Computed values

At the PBEsol on rescaled r²SCAN geometries level, interstitial Cl in Ir (Fm-3m) (most stable site, Cl next to 4 Ir, Cl taken from Cl2 gas) (remark: not checked against measurements; the small cell strains the interstitial, raising its energy) shows a solution energy without ZPE correction of 8.25 eV and an impurity solution energy after r2SCAN zero-point correction of 8.33 eV. At the r²SCAN-D4//ωB97X-D3(BJ) level, the gas-phase ion-pair formation e⁻ + acac → CH3CCHC(O)CH3⁺ + O⁻ + e⁻ (parent molecule: the neutral radical of the acetylacetonato ligand) (remark: not checked against measurements) shows a thermochemical onset at 0 K of 11.41 eV. According to r²SCAN+rVV10, the reaction La(hfac)3* → La vacancy + La(hfac)3(g) at a top La atom (originally bonded to 9 F) on (0001) LaF$_3$ (A = 1.33 nm² per surface cell) (remark: not checked against measurements; a state may be metastable; crowded by its periodic images) has a desorption energy of the volatile etch product of 5.39 eV. According to RPBE//rev-vdW-DF2, cyclo[CH$_2$CH$_2$CHCHCH] in the adsorbed state on the (210) facet of TiSi terminated by silicon (Miller indices for b < c < a) (remark: the same calculation in rev-vdW-DF2 missed its lab check) has an E$_f$ (vs. CH$_4$(g), H$_2$(g)) of 6.22 eV. According to rev-vdW-DF2, the surface step TaBr$_5$* + AlH$_2$* → TaBr$_4$* + AlH$_2$Br* on the aluminum-terminated (110) face of Al$_3$Ta (remark: this method missed its lab check; only an estimate, as no saddle converged) has a reaction barrier referenced to the separately adsorbed reactants of 0.00 eV. According to rev-vdW-DF2, Al(C2H5)(EtCp) adsorbed on Al/Ni-terminated NiAl(110) (remark: this method missed its lab check) has a formation energy referenced to solid Al and gas-phase CH$_4$ and H$_2$ of 6.90 eV. According to r²SCAN+rVV10, CO$_2$ adsorbed on Cl-terminated Si(100)-(2×1) with one Cl per dimer atom (non-dissociative adsorption, θ = 0.85 nm⁻²) has a net Bader charge of the adsorbate of -0.01 e and an adsorption-induced vacuum level shift of 0.02 eV. At the r²SCAN+rVV10 level, a C atom (in C5H5; bonded to H and 2 C, and to Ru of the surface; one of 5 alike) of reacted MgCp2 (split into C5H5Mg (on Al and Ru) and C5H5 (on Ru)) on pristine RuAl (110) facet (1.00 nm⁻² coverage) (remark: other products may be lower) shows a bonded C–H distance of 1.08 Å, a shortest C–C bond of 1.43 Å, a longest C-C bond distance of 1.44 Å, a C–Ru(surf) bond length of 2.12 Å and a perpendicular height above the outermost heavy atom of the adsorbate-free substrate of 2.3 Å. According to r2SCAN, InAs (F-43m) with 6.25% of the As atoms replaced by Se (1.1×10²¹ cm⁻³) (periodic dopant array, charge state q = 0, cell fixed to the undoped r2SCAN+rVV10 lattice, no SOC) (remark: not checked against measurements) has a number of free electrons per dopant atom of 1. At the PBE0-D3(BJ) on r²SCAN+rVV10 geometries level, the reaction Si-O + HF → Si-F + H-O of one molecule with one Si-O bond in fluorosilicate glass (SiOF) with 7% F (modelled as Si36F8O68) (at one 1.63 Å bond picked for a low transition state, with the attacked Si bonded to 4 O, and the leaving O to 2 Si at an angle of 132° to the bond) (remark: not checked against measurements; the glass is a bond-switching model) shows an energy of the molecular precursor state relative to the gas-phase molecule plus the empty glass of -0.41 eV. According to r²SCAN with semicore states, an O atom (bonded to 2 Ga and 1 Zn at 1.83 to 2.03 Å) in underdense amorphous InGaZnO$_4$ of density 5.24 g/cm³ (pristine structure from quench run 4) (remark: such values missed their lab check; a learned potential made the glass; the sign means little, as η is near 1) has a NQCC C_Q for ¹⁷O of -4.07 MHz. According to r2SCAN, Si on Hf's site next to interstitial O in monoclinic HfO2 (P21/c) (in its lowest form at each charge) (remark: not checked against measurements) has a relaxation volume in charge state 0 of 6.7 Å³, a dE_f/dε for biaxial strain in the (001) plane, tension positive, q = 0 of 24 meV/% and a formation energy change per unit tensile strain under [100] uniaxial stress, defect charge 0 of 16 meV/%. According to ωB97M-V//ωB97X-D3(BJ), the gas-phase ion-pair formation e⁻ + HCOOMe → CH3OCO⁺ + H⁻ + e⁻ (parent molecule: methyl formate) (remark: not checked against measurements) has a thermochemical onset at 0 K of 10.77 eV. According to HSE06 (relaxed in HSE06), interstitial O$_2$ in amorphous In-Zn-O (In:Zn = 2:1) (site: beside a void, form at q = 0: triplet O$_2$, metal bonds: none on either O) (remark: a learned potential made the glass; not checked against measurements, and a related check on crystals missed; one site in one model) has a (0/2-) level's depth below the conduction band minimum of 0.17 eV, a (0/-) level's depth below the conduction band minimum of 0.64 eV and a (-/2-) level's depth below the conduction band minimum of -0.29 eV. At the r2SCAN level, a two-dimensional GeS monolayer with the SnS-type lattice (in a form with the polar displacement turned along the zigzag axis, on the polar form's lattice) (remark: not checked against measurements) shows an E − E$_{polar}$ of 971.71 meV per 4-atom cell. At the transition-state theory with Eckart tunneling on ωB97M-V//ωB97X-D3(BJ) level, the homogeneous gas-phase reaction in which Si(CH$_3$)$_3$(N(CH$_3$)$_2$) exchanges a ligand with BH$_3$ to yield SiH(CH$_3$)$_2$(N(CH$_3$)$_2$) and BH$_2$CH$_3$ (remark: not checked against measurements) shows a decadic logarithm of the fraction of reactive collisions in the infinite-pressure limit at 100 °C of -10.9, a decadic logarithm of the fraction of reactive collisions in the infinite-pressure limit at 200 °C of -9.8, a decadic logarithm of the fraction of reactive collisions in the infinite-pressure limit at 300 °C of -9.1 and a decadic logarithm of the fraction of reactive collisions in the infinite-pressure limit at 400 °C of -8.5. According to LDA, wurtzite AlN co-doped with Mg (16.7% of cation sites) and Ta (8.33% of cation sites) (Al$_{36}$Mg$_8$Ta$_4$N$_{48}$ SQS (one configuration), (0001) film strained biaxially by +1%, homogeneous +P to -P or reverse switching through the layered hexagonal structure) (remark: not checked against measurements) has a ferroelectric switching barrier of 211.1 meV per formula unit, an energy difference between the reversed and initial states at fixed dopant positions of 6.3 meV per formula unit and a c-axis spontaneous polarization, half the polarization change on switching of 122.0 μC/cm². At the r2SCAN level, polar orthorhombic (Pca21) HfO2 with Sm on 6.25% of the cation sites and compensating vacancies on 1.56% of the O sites (stress-free, one quasi-random Hf30Sm2O63 cell) (remark: not checked against measurements) shows an a of 5.271 Å, a b-axis length of 5.052 Å and a unit-cell dimension along the c axis of 5.095 Å. At the ωB97M-V//ωB97X-D3(BJ) level, the reaction ScBr$_2$(NH$_2$)(g) → ScBr$_2$(g) + NH$_2$(g) (remark: not checked against measurements; unsure, as CCSD(T) disagrees) shows a bond dissociation energy D_0 of 4.26 eV. According to r²SCAN+rVV10, the reaction Ru(EtCp)(dmpd) → C14H19Ru* + H* (by C-H scission; Ru(EtCp)(dmpd) = (2,4-dimethylpentadienyl)(ethylcyclopentadienyl)ruthenium) at a full inhibitor layer of 3-hexyne (bound by hexyne → C6H9* + ½ H2; 3.2 per nm²), less one molecule per cell, on pristine Ru(0001) (slab cell with a surface area of 1.57 nm²) (remark: an unconfirmed saddle) has a Bader partial charge on the reacting Ru atom in the transition-state structure of 0.10 e, a Bader partial charge on the reacting C atom in the transition-state structure of -0.31 e and a Bader partial charge on the reacting H atom in the transition-state structure of -0.04 e. According to PBEsol ΔSCF on r²SCAN geometries, Zr on Si's site in zinc-blende SiGe (F-43m) (an ordered alloy, charge 0, atom: Ge with 3 Si at 2.35 to 2.46 Å and 1 Zr at 2.56 Å, 2.6 Å from the defect) (remark: such values missed their lab check; one k-point can split like atoms by about 0.3 eV) has a Ge 2p core-level shift relative to the perfect crystal of -0.47 eV. According to r2SCAN, an O atom (bonded to 1 In and 2 Ga at 1.83 to 2.26 Å) in amorphous oxide with a metal composition of In:Ga:Zn = 1:1:2 (pristine structure from quench run 2) (remark: such values missed their lab check; a learned potential made the glass) has a NQCC C_Q for ¹⁷O of 5.56 MHz and an EFG asymmetry parameter η of 0.53. According to ωB97X-D3(BJ), gaseous CrOF4⁻ (doublet, anion of: tetrafluorooxochromium) has a Hirshfeld atomic charge of Cr of 0.70 e, a Hirshfeld atomic charge of O of -0.29 e, a Hirshfeld net atomic charge on each fluorine of -0.35 e, an unpaired spin population on chromium from Hirshfeld analysis of 1.05, an unpaired spin population on oxygen from Hirshfeld analysis of -0.16 and a Hirshfeld spin population on each F atom of 0.03. At the r²SCAN on r²SCAN+rVV10 geometries level, a surface O atom (bonded to 2 Al, and to Si of the adsorbate; 0.4 Å above the adsorbate-free surface's top heavy atom) beside reacted SiMe3(OMe) (split into C3H9OSi (on Al and O) and CH3 (on Al)) on bare α-Al2O3(0001) (coverage 0.73 per nm²) (remark: other products may be lower) shows an atoms-in-molecules (AIM) charge on O in the ground state of -1.67 e and a Bader charge of O with the core hole (hole charge included) of -0.97 e.